DFT results

Compound; Symmetry; System; Functional; Remark; Defect formation energy [eV]
LiCdGa2; P2/m; neutral Ga_Cd (site 2 of 2), 24-atom cell, from the pure elements; MACE-MPA-0 (machine-learned potential); -; 0.0
HfTiS2Se2; P2/m; neutral Ti_i, 24-atom cell, from the pure elements; PET-OMat-S (machine-learned potential); doubtful: it includes the strain energy of another functional's geometry; -1.9
ordered Hf0.5Zr0.5O2; Pc; neutral V_Zr, 24-atom cell, from the pure elements; DFT-PBEsol; -; 17.0
RhCu5Al6; Pmmm; neutral Rh_Cu (next to 8 Al, 5 Cu and 1 Rh), 24-atom cell, from the pure elements; DFT-r2SCAN; doubtful: it includes the strain energy of another functional's geometry; -2.1
Bi3Sb3Se4S2; P3m1; neutral V_Sb (site 3 of 3), 36-atom cell, from the pure elements; DFT (LDA); doubtful: it includes the strain energy of another functional's geometry; 1.5
HfNbC2; P4/mmm; neutral B interstitial, 32-atom cell, from the pure elements; MACE-MPA-0 (machine-learned potential); -; 2.6
WMoSSe3; P3m1; neutral S_Se (site 3 of 3), 24-atom cell, from the pure elements; PET-OMat-S (machine-learned potential); doubtful: it includes the strain energy of another functional's geometry; -0.4
Ta2WMoAl12; Pmmm; neutral V_Al (site 6 of 6), 32-atom cell, from the pure elements; DFT-PBEsol; -; 1.3